cubic indium oxide, Br substitutional on O / r²SCAN with HSE06 band edges (remark: a further charge may be stable; this method missed its lab check) / most positive thermodynamically stable charge state: 1 e / lowest stable defect charge state: 0.00 e
splitting of Ge(SH)$_2$⁺ in vacuum into neutral Ge(SH) and the SH cation / ωB97M-V//ωB97X-D3(BJ) (remark: not checked against measurements) / dissociation energy at 0 K: 4.67 eV
Co_3/graphene, most favorable lying-down configuration / r²SCAN+rVV10 / shortest Co-Co distance in the cluster: 2.30 Å / shortest bond length to surface C: 2.09 Å / Q$_{Bader}$ of the cluster: 0.99 e / cluster net spin magnetic moment from Hirshfeld analysis: 5.9 μ_B / E$_{adh}$ (vs. isolated cluster at its as-adsorbed geometry, positive if bound): 1.32 eV
gas-phase DEA reaction CH$_3$F + e⁻ → CH$_3$⁻ + F / PBE0-D3(BJ)//ωB97X-D3(BJ) (remark: not checked against measurements) / thermodynamic threshold (T = 0 K): 4.69 eV